Calculated properties

Task: estimate the r²SCAN+U result for F$_{6}$InVZn in C2.
Answer: effective density of valence states at 300 K 2.3e+20 per cm³, distance to the next valence band of its spin 0.12 eV and distance to the valence top of the other spin 0.53 eV

Task: estimate the r²SCAN+U result for FeMo$_{6}$Na$_{9}$O$_{24}$ in R$\bar{3}$.
Answer: effective density of valence states at 300 K 7.9e+20 per cm³, distance to the next valence band of its spin 0.00 eV and distance to the valence top of the other spin 0.23 eV

Q: What does r²SCAN+U give for CrF$_{6}$Ga in R$\bar{3}$?
A: The effective density of valence states at 300 K is 5.3e+20 per cm³, the distance to the next valence band of its spin is 0.06 eV and the distance to the valence top of the other spin is 2.14 eV.

Task: estimate the r²SCAN+rVV10 result for C22H36MnN6O12 in P-1.
Answer: effective density of valence states at 300 K 6.5e+20 per cm³, distance to the next valence band of its spin 0.46 eV and distance to the valence top of the other spin 1.68 eV

Q: What does r2SCAN give for F8KRb2Sn in P2/m?
A: The effective density of valence states at 300 K is 1.4e+21 per cm³, the distance to the next valence band of its spin is 0.00 eV and the distance to the valence top of the other spin is 0.02 eV.

Q: What does r²SCAN+U give for Ba$_{2}$Be$_{2}$O$_{6}$U in R$\bar{3}$m?
A: The effective density of valence states at 300 K is 2.1e+20 per cm³, the distance to the next valence band of its spin is 0.29 eV and the distance to the valence top of the other spin is 2.69 eV.

Q: What does r2SCAN give for CaPaWO6 in P-31c?
A: The effective density of valence states at 300 K is 1.1e+21 per cm³ and the distance to the next valence band of its spin is 0.00 eV.

Q: What does r²SCAN+rVV10 give for Tl2Np2ZrSe6 in C2/m?
A: The effective density of valence states at 300 K is 3e+19 per cm³, the distance to the next valence band of its spin is 0.02 eV and the distance to the valence top of the other spin is 0.95 eV.

Task: estimate the r2SCAN result for B$_{2}$ClEuO$_{4}$ in P$\bar{1}$.
Answer: effective density of valence states at 300 K 4.3e+20 per cm³, distance to the next valence band of its spin 0.15 eV and distance to the valence top of the other spin 0.10 eV

Task: estimate the r²SCAN+rVV10 result for C$_{16}$H$_{16}$CuO$_{4}$ in P$\bar{1}$.
Answer: effective density of valence states at 300 K 3.3e+20 per cm³, distance to the next valence band of its spin 0.02 eV and distance to the valence top of the other spin 0.29 eV

Q: What does r²SCAN+U give for CrF$_{2}$O$_{8}$P$_{2}$V in P$\bar{1}$?
A: The effective density of valence states at 300 K is 7.9e+19 per cm³, the distance to the next valence band of its spin is 0.29 eV and the distance to the valence top of the other spin is 1.03 eV.

Task: estimate the r²SCAN+rVV10 result for F$_{6}$In$_{2}$O$_{2}$ in Fmmm.
Answer: effective density of valence states at 300 K 2.8e+21 per cm³, distance to the next valence band of its spin 0.00 eV and distance to the valence top of the other spin 2.75 eV